Computed values

ordered In0.5Ga0.5Te [R3m, No. 160]
functional: r²SCAN+D3(BJ)
volumetric mass density: 5.519 g/cm^3
average nearest-neighbour interatomic distance: 2.680 Å
lattice parameter a: 4.191 Å
c-axis lattice parameter: 52.19 Å
average of the 3 shortest interatomic distances from the Te site: 2.759 Å

K2SrSiO4 [I-42m]
functional: hybrid DFT (HSE06)
volumetric mass density: 3.147 g/cm^3
average nearest-neighbour interatomic distance: 1.996 Å
lattice parameter a: 6.598 Å
c-axis lattice parameter: 6.253 Å
average of the 4 shortest interatomic distances from the K site: 2.607 Å

tetragonal barium dioxide [I4/mmm, No. 139]
functional: DFT (r2SCAN)
volumetric mass density: 5.649 g/cm^3
average nearest-neighbour interatomic distance: 1.883 Å
lattice parameter a: 3.810 Å
c-axis lattice parameter: 6.858 Å
average of the 8 shortest interatomic distances from the Ba site: 2.768 Å
expt.: density = 5.43 g/cm³ (tetragonal), a = 3.815, c = 6.851 Å (tetragonal CaC2 type, 298 K)

titanium(III) nitride (TiN) [F-43m, No. 216]
functional: DFT (r2SCAN)
volumetric mass density: 4.267 g/cm^3
average nearest-neighbour interatomic distance: 1.985 Å
lattice parameter a: 4.584 Å
shortest distance between titanium and a neighbouring atom: 1.985 Å
expt.: TiN (face-centred cubic, Fm-3m): density = 5.43 g/cm³

Co2Cr [Immm, No. 71]
functional: DFT (PBEsol)
volumetric mass density: 9.112 g/cm^3
average nearest-neighbour interatomic distance: 2.432 Å
lattice parameter a: 2.432 Å
b lattice parameter: 3.461 Å
c-axis lattice parameter: 7.356 Å
average of the 12 shortest interatomic distances from the Co site: 2.443 Å

Y4Pb7Ge [Cm]
functional: DFT (r2SCAN)
volumetric mass density: 9.405 g/cm^3
average nearest-neighbour interatomic distance: 3.133 Å
lattice parameter a: 8.908 Å
b lattice parameter: 8.895 Å
c-axis lattice parameter: 8.659 Å
β (conventional cell): 104.8 °

PdCa2 [I4/mcm, No. 140]
functional: DFT (PBEsol)
volumetric mass density: 3.929 g/cm^3
average nearest-neighbour interatomic distance: 3.047 Å
lattice parameter a: 7.142 Å
c-axis lattice parameter: 6.184 Å
average of the 10 shortest interatomic distances from the Pd site: 3.056 Å

VCr2 [C2/m]
functional: DFT (r2SCAN)
volumetric mass density: 7.231 g/cm^3
average nearest-neighbour interatomic distance: 2.465 Å
lattice parameter a: 8.637 Å
b lattice parameter: 4.058 Å
c-axis lattice parameter: 4.946 Å
β (conventional cell): 124.8 °

LiSi2As3 [Imm2]
functional: DFT (r2SCAN)
volumetric mass density: 3.704 g/cm^3
average nearest-neighbour interatomic distance: 2.350 Å
lattice parameter a: 3.831 Å
b lattice parameter: 11.73 Å
c-axis lattice parameter: 5.745 Å
average of the 4 shortest interatomic distances from the As site: 2.412 Å

In4GaP3Bi2 [Imm2]
functional: DFT (r2SCAN)
volumetric mass density: 5.919 g/cm^3
average nearest-neighbour interatomic distance: 2.633 Å
lattice parameter a: 4.322 Å
b lattice parameter: 4.356 Å
c-axis lattice parameter: 30.99 Å
average of the 4 shortest interatomic distances from the Bi site: 2.815 Å

ordered Ti0.25Zr0.75 [Pmm2, No. 25]
functional: DFT (PBEsol)
volumetric mass density: 6.335 g/cm^3
average nearest-neighbour interatomic distance: 3.065 Å
lattice parameter a: 3.135 Å
b lattice parameter: 4.987 Å
c-axis lattice parameter: 5.391 Å
average of the 12 shortest interatomic distances from the Ti site: 3.094 Å

Ru5NiPd2 [I4/mmm, No. 139]
functional: DFT (r2SCAN)
volumetric mass density: 11.94 g/cm^3
average nearest-neighbour interatomic distance: 2.626 Å
lattice parameter a: 3.747 Å
c-axis lattice parameter: 15.39 Å
average of the 12 shortest interatomic distances from the Pd site: 2.722 Å

Al3CuTa2 [R-3m, No. 166]
functional: DFT (r2SCAN)
volumetric mass density: 9.438 g/cm^3
average nearest-neighbour interatomic distance: 2.612 Å
lattice parameter a: 5.097 Å
c-axis lattice parameter: 11.88 Å
average of the 6 shortest interatomic distances from the Cu site: 2.467 Å

ordered TiSi0.25Ge0.75 [Cm, No. 8]
functional: DFT (r2SCAN)
volumetric mass density: 5.803 g/cm^3
average nearest-neighbour interatomic distance: 2.528 Å
lattice parameter a: 7.182 Å
b lattice parameter: 7.322 Å
c-axis lattice parameter: 5.088 Å
β (conventional cell): 110.6 °

In2PbBaN2 [Imma, No. 74]
functional: DFT (r2SCAN)
volumetric mass density: 7.455 g/cm^3
average nearest-neighbour interatomic distance: 2.225 Å
lattice parameter a: 5.674 Å
b lattice parameter: 5.718 Å
c-axis lattice parameter: 16.54 Å
average of the 5 shortest interatomic distances from the Pb site: 2.769 Å

Hg2AsI2 [P-1, No. 2]
functional: r²SCAN+D3(BJ)
volumetric mass density: 7.166 g/cm^3
average nearest-neighbour interatomic distance: 2.602 Å
lattice parameter a: 7.179 Å
b lattice parameter: 7.499 Å
c-axis lattice parameter: 7.593 Å
average of the 3 shortest interatomic distances from the As site: 2.505 Å

Zn4SSe2Te [R3m]
functional: DFT (r2SCAN)
volumetric mass density: 6.242 g/cm^3
average nearest-neighbour interatomic distance: 2.636 Å
lattice parameter a: 3.762 Å
c-axis lattice parameter: 37.71 Å
average of the 6 shortest interatomic distances from the Zn site: 2.685 Å

SiGe4C [P3m1, No. 156]
functional: DFT (r2SCAN)
volumetric mass density: 4.885 g/cm^3
average nearest-neighbour interatomic distance: 2.208 Å
lattice parameter a: 3.749 Å
c-axis lattice parameter: 9.233 Å
average of the 4 shortest interatomic distances from the Si site: 2.350 Å

Zn3Ru2CuTi6 [Cmmm, No. 65]
functional: DFT (r2SCAN)
volumetric mass density: 6.996 g/cm^3
average nearest-neighbour interatomic distance: 2.653 Å
lattice parameter a: 4.358 Å
b lattice parameter: 13.08 Å
c-axis lattice parameter: 6.240 Å
average bond length from Ru to its 8 closest atoms: 2.645 Å

Zn2Cd4Se2TeS3 [P1, No. 1]
functional: hybrid DFT (HSE06)
volumetric mass density: 5.111 g/cm^3
average nearest-neighbour interatomic distance: 2.464 Å
lattice parameter a: 6.847 Å
b lattice parameter: 7.235 Å
c-axis lattice parameter: 7.271 Å
average bond length from Te to its 4 closest atoms: 2.763 Å

Mn2Sc3Mg [P4/mmm, No. 123]
functional: DFT (PBEsol)
volumetric mass density: 4.105 g/cm^3
average nearest-neighbour interatomic distance: 2.789 Å
lattice parameter a: 3.158 Å
c-axis lattice parameter: 10.91 Å
average of the 8 shortest interatomic distances from the Mn site: 2.723 Å

ordered CdS0.25Te0.75 [P3m1, No. 156]
functional: DFT (r2SCAN)
volumetric mass density: 5.495 g/cm^3
average nearest-neighbour interatomic distance: 2.725 Å
lattice parameter a: 4.518 Å
c-axis lattice parameter: 14.78 Å
average of the 4 shortest interatomic distances from the Cd site: 2.772 Å

Hf2MgC [R-3m, No. 166]
functional: DFT (r2SCAN)
volumetric mass density: 9.062 g/cm^3
average nearest-neighbour interatomic distance: 2.506 Å
lattice parameter a: 3.274 Å
c-axis lattice parameter: 23.29 Å
shortest distance between magnesium and a neighbouring atom: 3.252 Å

AlIn3P3N [Pmm2, No. 25]
functional: DFT (r2SCAN)
volumetric mass density: 4.713 g/cm^3
average nearest-neighbour interatomic distance: 2.300 Å
lattice parameter a: 3.836 Å
b lattice parameter: 8.046 Å
c-axis lattice parameter: 5.461 Å
average of the 4 shortest interatomic distances from the N site: 2.167 Å

Sn5STe4 [C2/m]
functional: DFT (r2SCAN)
volumetric mass density: 6.158 g/cm^3
average nearest-neighbour interatomic distance: 3.061 Å
lattice parameter a: 14.66 Å
b lattice parameter: 4.434 Å
c-axis lattice parameter: 10.82 Å
β (conventional cell): 119.4 °

SnAlSe2 [I4/mcm, No. 140]
functional: DFT (r2SCAN)
volumetric mass density: 4.756 g/cm^3
average nearest-neighbour interatomic distance: 2.586 Å
lattice parameter a: 8.242 Å
c-axis lattice parameter: 6.242 Å
average bond length from Se to its 2 closest atoms: 2.413 Å

AgRb5O2Te [P4/mmm, No. 123]
functional: DFT (r2SCAN)
volumetric mass density: 3.756 g/cm^3
average nearest-neighbour interatomic distance: 2.663 Å
lattice parameter a: 5.657 Å
c-axis lattice parameter: 9.600 Å
average bond length from Rb to its 2 closest atoms: 2.832 Å

SnBa3O4 [I4/mmm, No. 139]
functional: DFT (r2SCAN)
volumetric mass density: 6.236 g/cm^3
average nearest-neighbour interatomic distance: 2.381 Å
lattice parameter a: 6.545 Å
c-axis lattice parameter: 7.394 Å
average of the 4 shortest interatomic distances from the Sn site: 2.121 Å

Ta4Ge3P [C2, No. 5]
functional: DFT (r2SCAN)
volumetric mass density: 11.72 g/cm^3
average nearest-neighbour interatomic distance: 2.561 Å
lattice parameter a: 4.852 Å
b lattice parameter: 11.71 Å
c-axis lattice parameter: 4.850 Å
β (conventional cell): 90.21 °

Li5KF6 [C2/m, No. 12]
functional: hybrid DFT (HSE06)
volumetric mass density: 2.522 g/cm^3
average nearest-neighbour interatomic distance: 1.938 Å
lattice parameter a: 5.292 Å
b lattice parameter: 9.410 Å
c-axis lattice parameter: 5.258 Å
β (conventional cell): 109.2 °

PtPdSr2Sb2 [Pc, No. 7]
functional: DFT (r2SCAN)
volumetric mass density: 7.401 g/cm^3
average nearest-neighbour interatomic distance: 2.894 Å
lattice parameter a: 6.382 Å
b lattice parameter: 6.386 Å
c-axis lattice parameter: 8.549 Å
β (conventional cell): 111.9 °

Ga3IrLa [I4mm, No. 107]
functional: DFT (r2SCAN)
volumetric mass density: 9.023 g/cm^3
average nearest-neighbour interatomic distance: 2.619 Å
lattice parameter a: 4.337 Å
c-axis lattice parameter: 10.57 Å
average of the 5 shortest interatomic distances from the Ir site: 2.485 Å